{"formula": "amorphous oxide of In and Zn in the atomic ratio 5:1", "case": "O atom (bonded to 3 In; 3.88 Å from the defect) at two interstitial H from a split H2 (charge 0; as one H on metal and a hydroxyl; the metals nearest to either H are In at 1.8 Å, Zn at 2.3 Å, Zn at 2.4 Å, In at 2.8 Å and In at 2.8 Å)", "xc": "r2SCAN meta-GGA", "remark": "not checked against measurements; a learned potential made the glass; with the core hole its sign may differ", "initial-state ΔBE(O 1s) vs. the O mean in the defect-free film [eV]": -0.11, "change in the atom's initial-state O 1s binding energy on introducing the defect [eV]": 0.17}
{"formula": "the reaction Al(CH3CH(CH2)CH3)F2* → Al(CH3CH(CH2)CH3)F* + F* on Al/Ru-terminated RuAl(110)", "xc": "optB88-vdW//rev-vdW-DF2", "remark": "this method puts whole depositions too far uphill", "ΔE_rxn (species adsorbed separately) [eV]": 0.57}
{"formula": "an N dangling bond (backed by two Ga and one Al) with added F near the interface of Si3N4 on the polar faces of Al0.25Ga0.75N", "case": "1.1 Å into the Al0.25Ga0.75N from interface 2, the N face, (000-1), of Al0.25Ga0.75N against Si3N4", "xc": "HSE06 hybrid DFT", "remark": "one site in one model; a lower structure may be missing; the passivant doesn't stay bonded at the defect; the defect moves or rebonds away from this site; its depth differs with its charge; this method missed its lab check", "trap energy E_T − E_V for the -1/-2 transition, with respect to the Al0.25Ga0.75N valence band [eV]": 2.15}
{"formula": "Mo3Si", "sg": "Pm-3n", "case": "interstitial Pt", "xc": "RPBE on r2SCAN geometries", "remark": "not checked against measurements; a lower, disordered structure isn't counted", "dissolution energy of Pt, referenced to bulk Pt [eV]": 5.31}
{"formula": "otherwise H-covered diamond(001)-2×1", "case": "reaction C2H2(g) → C2H2* (addition to dangling bonds; one C atom bonds to the bare site) at a bare C atom, a neighbouring C bears H, 1.01 nm² cell", "xc": "transition-state theory on RPBE//r2SCAN+rVV10", "remark": "r2SCAN+rVV10 missed its lab check on barriers", "log10 r (r in s⁻¹ per free site), from the gas phase at 1 Torr and 700 °C": 0.8, "log10 r (r in s⁻¹ per free site), from the gas phase at 1 Torr and 900 °C": 1.4, "log10 r (r in s⁻¹ per free site), from the gas phase at 1 Torr and 1100 °C": 1.7}
{"formula": "monoclinic Ga2O3", "case": "S substitutional on O (S(O)), on the O site with 3 Ga neighbours at a mean 1.91 Å, net spin 1 μB at charge +3 and 0 μB at charge +2", "xc": "r2SCAN meta-GGA", "remark": "one charge is never the lowest (negative U); one charge would lose its carrier to a band; the host also self-traps holes; from an extrapolated curve; such barriers missed their lab check, and real ones can be far lower", "activation barrier for capture of a hole at charge +2, Marcus model [eV]": 0.35}
{"formula": "amorphous Al2SiO5", "case": "reaction Al-O + HCl → Al-Cl + H-O of one molecule with one Al-O bond, at one 1.7 Å bond picked for a low transition state and for a low product, with the attacked Al bonded to 4 O, and the leaving O to 2 Al at an angle of 126° to the bond", "xc": "PBE0-D3(BJ) on r2SCAN+rVV10 geometries", "remark": "a learned potential made the glass; the molecule falls apart with no barrier; the attacked bond doesn't fully break", "calculated HOMO–LUMO gap of the product cell at Γ [eV]": 6.74}
{"formula": "CuInP2Se6 monolayer, CuInP2S6 structure type", "case": "at +4% biaxial strain, relaxed from a polar start, dipole pointing up", "xc": "r2SCAN+rVV10", "remark": "not checked against measurements", "lattice parameter a [Å]": 6.672, "thickness between the outermost atomic planes [Å]": 3.46, "perpendicular 2D polarization P_⊥ (positive from bottom to top) [pC/m]": 3.33, "electrostatic potential step ΔV (upper minus lower vacuum) [V]": 0.376, "mean in-plane 2D stress, tensile stress counted positive [N/m]": 2.69}
{"formula": "Q³ α-cristobalite SiO2(101) surface (4.9 SiOH nm⁻²)", "case": "band of the symmetric C-H stretch of CH3 bonded to C (3 modes per cell) at the reacting site after the step O-H* + Hf(OEt)4 → O-Hf(OEt)3* + EtOH, 1.6 nm² cell", "xc": "r2SCAN+rVV10", "remark": "not checked against measurements; the product may have lower forms", "absolute IR intensity A per cell (E-field perpendicular to the surface) [km/mol]": 11}
{"formula": "dimerized Si(100)-(2×1) with one terminal Si-Cl bond per dimer atom", "case": "etch step (*Si)2SnCl2 + HCl(g) → (*Si)SnCl3 + *SiH (HCl breaking the Sn-Si back bond; once the site has reacted with 1 Cl2; Sn in place of the reacting Si atom), 1.18 nm² cell", "xc": "r2SCAN+rVV10", "remark": "includes the strain of a crowded layer", "shift in the cell's outward dipole moment in the adsorbed-product state, referenced to the surface before the step [e Å]": -0.24}
{"formula": "amorphous oxide with a metal composition of In:Ga:Zn = 4:1:1", "case": "O atom (bonded to 3 In and 1 Zn; 3.36 Å from the defect) at interstitial H (charge +1; as a hydroxyl; nearest metals Zn at 2.5 Å, In at 2.6 Å, In at 2.6 Å, In at 3.3 Å and Zn at 3.4 Å)", "xc": "LAK on r2SCAN geometries", "remark": "such values missed their lab check; a learned potential made the glass", "¹⁷O QCC (C_Q) [MHz]": -2.68}
{"formula": "amorphous In-Ga oxide (In:Ga = 1:1)", "case": "O atom (bonded to 3 In and 1 Ga; 2.69 Å from the defect) at interstitial H (charge +1; as a hydroxyl; nearest metals Ga at 2.4 Å, In at 2.6 Å, In at 2.6 Å, In at 2.7 Å and In at 2.9 Å)", "xc": "r2SCAN meta-GGA", "remark": "such values missed their lab check; a learned potential made the glass", "¹⁷O QCC (C_Q) [MHz]": -3.30, "electric field gradient asymmetry parameter": 0.84}
{"formula": "splitting of CCHCHCCHC* into CHCCHCHC* + C* on Mo/Si mixed-terminated MoSi2(110) (tetragonal phase)", "xc": "rev-vdW-DF2", "remark": "not checked against measurements", "ΔE_rxn (species adsorbed separately) [eV]": 0.15}
{"formula": "short-circuited metal-insulator-metal stack (metal: Mo(110), insulator: wurtzite Al0.67Sc0.33N(0001))", "case": "8 cation planes thick, ordered alloy with zigzag chains of the rarer cation, bcc Mo strained to fit the film, abrupt single-domain model, polarized from bottom to top, with one N moved from the film's outermost layer into the electrode at the bottom interface, one per 83 Å², neutral cell", "xc": "LDA on r2SCAN+rVV10 geometries", "remark": "not checked against measurements; includes a change in the film far from the defect; includes a slide or shear of the stack", "film-to-electrode N transfer energy ΔE [eV]": 1.09}
{"formula": "bilayer of GaSe-type GaInS2 (S-Ga-In-S from the bottom) on PtSe2 in AbC AccA stacking", "case": "sites lettered from the bottom, anions in capitals, strained to a common lattice", "xc": "r2SCAN+rVV10", "remark": "not checked against measurements", "energy of the top of the valence band measured from the vacuum level on the upper side, at 0.24 of the distance from Γ to K [eV]": -6.165, "fraction of the VBM probability density in layer 1 from the bottom [%]": 74, "fraction of the VBM probability density in layer 2 from the bottom [%]": 26, "conduction band minimum (CBM) relative to the top-side vacuum level, at 0.48 of the way from Γ to M [eV]": -4.654, "layer 1 character of the conduction-band minimum (bottom layer = 1) [%]": 95, "layer 2 character of the conduction-band minimum (bottom layer = 1) [%]": 5}
{"formula": "InP(111)A-2×2, otherwise clean", "case": "reaction CH3* + H* → CH4(g) (recombinative desorption) at two bonded surface atoms (In-CH3 and P-H), 1.80 nm² cell", "xc": "transition-state theory on r2SCAN+rVV10", "remark": "this method missed its lab check on barriers; a higher saddle may lie on the way", "log10 of the rate constant in s⁻¹ at 400 °C": 1.0, "log10 of the rate constant in s⁻¹ at 550 °C": 3.2, "log10 of the rate constant in s⁻¹ at 700 °C": 4.7}
{"formula": "rearranged a-Si3N4 slab with NH2 and NH species", "case": "one impact of a neutral 5 eV Cl atom, incident along the normal, aimed at a point 0.1 Å from the highest Si atom, on a line that passes 0.60 Å from H 0.7 Å above the top and 0.66 Å from N at the top, slab at 0 K", "xc": "PBEsol on r2SCAN geometries", "remark": "not checked against measurements; one trajectory, not a mean; a learned potential made the glass", "post-impact energy change, relaxed slab holding the Cl plus departed species at rest, referenced to the pristine slab plus free projectile [eV]": -1.75}
{"formula": "HfO2", "sg": "Pca21", "case": "Al on Hf's site next to Si on Hf's site, in its lowest form at each charge", "xc": "HSE06 hybrid DFT", "remark": "not checked against measurements", "lowest eigenvalue of the elastic dipole tensor in charge state -3, with the Fermi level at the VBM (positive for lattice expansion) [eV]": 2.6, "intermediate principal value of the elastic dipole tensor (positive = expansive) for charge state -3, Fermi level at the VBM [eV]": 14.0, "maximum principal elastic dipole, charge -3, E_F − E_VBM = 0 (positive for expansion) [eV]": 24.2}
{"formula": "InAlP2", "sg": "No. 115", "case": "Pb substitutional on In (Pb(In))", "xc": "HSE06 hybrid DFT", "remark": "this method missed its lab check on levels", "PL band width W(300 K) for hole capture by the 0 state [eV]": 0.31}
{"formula": "the reaction SiI3OCH3* → SiI2OCH3* + I* on Si-terminated NbSi2(10-12) precovered with 11.7 O per nm²", "case": "1.53 nm² cell", "xc": "rev-vdW-DF2", "remark": "this method missed its lab check on clean surfaces' barriers; the layer has a lower arrangement that the search missed; the surface itself rearranges; the layer rearranges into a higher form than its reference, and a lower one may exist; may include a further rebuilding of the surface; it binds differently on the clean surface", "TS energy shift, covered minus clean surface, gas-referenced [eV]": 0.62}
{"formula": "the reaction Rh(PF3)* → Rh* + PF3* on Al/Rh-terminated RhAl(110) precovered with 4.0 Al(CH3) per nm²", "case": "1.01 nm² cell", "xc": "RPBE//rev-vdW-DF2", "remark": "this method puts whole depositions too far uphill", "ΔE_rxn (species adsorbed separately) [eV]": -0.17}
{"formula": "SiO2 on 4H-SiC(11-20)", "case": "Si atom (bonded to 2 O at 1.64 to 1.69 Å, 1 C at 1.86 Å and 1 Si at 2.48 Å; 1.5 Å from the defect's centre; 0.6 Å into the amorphous SiO2 from the interface) at an O vacancy (charge 0; 1.7 Å into the amorphous SiO2 from the interface) in a stack", "xc": "PBEsol ΔSCF on HSE06 geometries", "remark": "atoms' shifts narrowly missed their lab check; one small model of the interface; the frozen core made Si's shifts 12% too large in test molecules", "Si 2p CLS vs. the same atom with the defect absent [eV]": -0.75, "Si 2p chemical shift due to initial-state effects, relative to the same atom in the defect-free system [eV]": -0.16, "Si 2p chemical shift due to final-state effects, relative to the same atom in the defect-free system [eV]": -0.59}
{"formula": "rutile SnO2", "case": "Hg substitutional on Sn (Hg(Sn)), net spin 2 μB at charge 0 and 1 μB at charge -1", "xc": "HSE06 hybrid DFT", "remark": "such values missed their lab check", "reorganisation energy λ for q = 0, starting at the q = -1 equilibrium geometry [eV]": 0.75, "Huang-Rhys parameter for charge state 0, from the relaxed geometry of charge state -1": 15, "1D effective phonon energy ħΩ, charge 0, 0/-1 CCD [meV]": 41, "reorganisation energy λ for q = -1, starting at the q = 0 equilibrium geometry [eV]": 0.79, "Huang-Rhys parameter for charge state -1, from the relaxed geometry of charge state 0": 16, "1D effective phonon energy ħΩ, charge -1, 0/-1 CCD [meV]": 42}
{"formula": "reaction Hf(MeCp)(NH3)* → Hf(MeCp)(NH2)* + H* on Hf/N-terminated HfN(100)", "xc": "r2SCAN+rVV10//rev-vdW-DF2", "remark": "this method puts whole depositions too far uphill", "ΔE_rxn (species adsorbed separately) [eV]": -2.26}